## C14 Laves phase Tc$_{2}$Sc, substitutional magnesium impurity at the scandium site ($\mathrm{Mg_{Sc}}$), 1 in 12
DFT (LDA) results
density of states within about 0.4 eV of the Fermi energy: 0.896 states/eV per atom

## orthorhombic RuZr$_{4}$N$_{2}$ in Cmcm, no. 63, substitutional hafnium impurity at the zirconium site ($\mathrm{Hf_{Zr}}$) (next to 2 N and 2 Ru), 1 in 16
BEEF-vdW results
density of states within about 0.4 eV of the Fermi energy: 0.509 states/eV per atom

## L12 GaFe$_{3}$ in Pm$\bar{3}$m, no. 221, substitutional zinc impurity at the gallium site ($\mathrm{Zn_{Ga}}$), 1 in 8
BEEF-vdW results
density of states within about 0.4 eV of the Fermi energy: 0.639 states/eV per atom
spin polarisation in the vicinity of the Fermi level: -43.81 %
net spin magnetic moment per cell: 56.58 Bohr magnetons
maximum local spin moment: 2.426 Bohr magnetons

## tetragonal Zn$_{2}$Au$_{3}$Ti in P4/mmm, no. 123
r²SCAN+D3(BJ)-ATM results
density of states within about 0.4 eV of the Fermi energy: 0.415 states/eV per atom
spin polarisation in the vicinity of the Fermi level: 13.87 %
maximum local spin moment: 0.825 Bohr magnetons

## tetragonal AlMn$_{5}$Ta$_{4}$ in P4/mmm, no. 123, neutral aluminum vacancy ($\mathrm{V_{Al}}$), 40-atom cell
r²SCAN+rVV10 results
density of states within about 0.4 eV of the Fermi energy: 0.478 states/eV per atom
spin polarisation in the vicinity of the Fermi level: -7.30 %
maximum local spin moment: 2.872 Bohr magnetons

## hexagonal Ir$_{3}$HfB$_{4}$ in P6$_{3}$/m, no. 176, neutral boron antisite on the iridium site ($\mathrm{B_{Ir}}$), 32-atom cell
DFT (r2SCAN) results
density of states within about 0.4 eV of the Fermi energy: 0.218 states/eV per atom

## tetragonal MoSi$_{7}$C$_{8}$ in I$\bar{4}$m2, no. 119
hybrid DFT (HSE06) results
density of states within about 0.4 eV of the Fermi energy: 0.017 states/eV per atom
maximum local spin moment: 1.166 Bohr magnetons

## rhombohedral FeV$_{3}$Hf$_{2}$ in R$\bar{3}$m, no. 166, neutral hafnium vacancy ($\mathrm{Vac_{Hf}}$), 24-atom cell
SCAN results
density of states within about 0.4 eV of the Fermi energy: 1.169 states/eV per atom

## trigonal Sn$_{2}$FeNb$_{6}$ in P31m, no. 157, neutral niobium vacancy ($\mathrm{V_{Nb}}$) (13-fold site), 27-atom cell
HSEsol results
density of states within about 0.4 eV of the Fermi energy: 0.524 states/eV per atom

## trigonal Co$_{5}$Ir$_{2}$Ru$_{3}$ in P3m1, no. 156, substitutional iron impurity at the cobalt site ($\mathrm{Fe_{Co}}$) (site 1 of 5), 20% Fe
optPBE-vdW results
density of states within about 0.4 eV of the Fermi energy: 1.200 states/eV per atom
spin polarisation in the vicinity of the Fermi level: -9.65 %
net spin magnetic moment per cell: 7.982 Bohr magnetons
maximum local spin moment: 2.425 Bohr magnetons

## trigonal IrScBaO$_{6}$ in P312, no. 149
DFT-PBEsol results
density of states within about 0.4 eV of the Fermi energy: 0.525 states/eV per atom
spin polarisation in the vicinity of the Fermi level: 42.58 %
maximum local spin moment: 0.818 Bohr magnetons

## trigonal AlTa$_{2}$Zr$_{3}$C$_{2}$ in P3m1, no. 156, neutral zirconium vacancy ($\mathrm{V_{Zr}}$) (site 2 of 3), 32-atom cell
TM results
density of states within about 0.4 eV of the Fermi energy: 0.714 states/eV per atom

## monoclinic CoRhMg$_{2}$Sb$_{2}$ in C2/c, no. 15
hybrid DFT (HSE06) results
density of states within about 0.4 eV of the Fermi energy: 0.257 states/eV per atom
spin polarisation in the vicinity of the Fermi level: -0.35 %
maximum local spin moment: 1.898 Bohr magnetons

## 4H(b)-TaSe$_{2}$, substitutional copper impurity at the tantalum site ($\mathrm{Cu_{Ta}}$) (site 2 of 2), 1 in 12
rVV10 results
density of states within about 0.4 eV of the Fermi energy: 0.603 states/eV per atom

## tetragonal IrNbTa$_{2}$ in P4$_{2}$/mmc, no. 131, substitutional platinum impurity at the iridium site ($\mathrm{Pt_{Ir}}$), 1 in 8
r²SCAN+D3(BJ) results
density of states within about 0.4 eV of the Fermi energy: 0.613 states/eV per atom

## infinite-layer CuSrO$_{2}$ in P4/mmm, no. 123, substitutional silicon impurity at the copper site ($\mathrm{Si_{Cu}}$), 1 in 8
GAM results
density of states within about 0.4 eV of the Fermi energy: 0.306 states/eV per atom

## trigonal TaSi$_{4}$C$_{5}$ in P3m1, no. 156, substitutional bismuth impurity at the tantalum site ($\mathrm{Bi_{Ta}}$), 1 in 4
hybrid DFT (HSE06) results
density of states within about 0.4 eV of the Fermi energy: 0.121 states/eV per atom

## Pd3Au12In in P4/mmm, neutral Au vacancy (site 4 of 5), 32-atom cell
DFT (r2SCAN) results
density of states within about 0.4 eV of the Fermi energy: 0.300 states/eV per atom

## monoclinic ZnSnBaSb$_{2}$ in Cc, no. 9, neutral barium vacancy ($\mathrm{V_{Ba}}$), 30-atom cell
HSE12s results
remark: doubtful
density of states within about 0.4 eV of the Fermi energy: 0.169 states/eV per atom

## trigonal SnV$_{2}$O$_{6}$ in P$\bar{3}$1m, no. 162, neutral lithium interstitial ($\mathrm{Li_{i}}$), 27-atom cell
DFT-PBEsol results
density of states within about 0.4 eV of the Fermi energy: 0.447 states/eV per atom
spin polarisation in the vicinity of the Fermi level: 70.11 %
net spin magnetic moment per cell: 6.627 Bohr magnetons
maximum local spin moment: 0.990 Bohr magnetons

## cubic NiPdScMg in F$\bar{4}$3m, no. 216, neutral magnesium vacancy ($\mathrm{V_{Mg}}$), 32-atom cell
DFT (r2SCAN) results
density of states within about 0.4 eV of the Fermi energy: 0.591 states/eV per atom

## hexagonal Zr$_{5}$Ge$_{3}$ in P6$_{3}$/mcm, no. 193
BEEF-vdW results
density of states within about 0.4 eV of the Fermi energy: 0.561 states/eV per atom

## tetragonal Bi$_{2}$Ba in I4$_{1}$/amd, no. 141
hybrid DFT (HSE06) results
density of states within about 0.4 eV of the Fermi energy: 0.455 states/eV per atom

## Y8As3Te4Se in R-3m
DFT (LDA) results
density of states within about 0.4 eV of the Fermi energy: 0.398 states/eV per atom